r²SCAN predicts that orthorhombic Ca11AlP9 [No. 45] has an electron mass (along b) of 0.93 m_e, an electron mass (along c) of 1.7 m_e and an electron mass (along a) of 20 m_e.